Crystal & Case & Functional & Remark & Decadic logarithm of the gas permeability coefficient in mol·m⁻¹·s⁻¹·Pa⁻¹ for that cell at infinite dilution and 25 °C & Decadic logarithm of the gas permeability coefficient in mol·m⁻¹·s⁻¹·Pa⁻¹ for that cell at infinite dilution and 200 °C & Decadic logarithm of the gas permeability coefficient in mol·m⁻¹·s⁻¹·Pa⁻¹ for that cell at infinite dilution and 400 °C \\
\hline
GeSe₂ glass & one Kr atom, bottleneck geometry for a single cell: centre to nearest atom of the empty glass 2.23 Å, shortest guest–glass separation Kr···Se 3.14 Å & transition-state theory on r2SCAN+rVV10 & not checked against measurements; a learned potential made the glass; uncertain by an order of magnitude or more; a real film may be far more permeable & -33.7 & -26.5 & -22.8 \\